DFT results

gaseous BH2(tBu) (name: (tert-butyl)borane) was studied in r²SCAN-D4//ωB97X-D3(BJ) (remark: this method's mean absolute error is over its lab check's limit), where its IE_v equals 9.94 eV.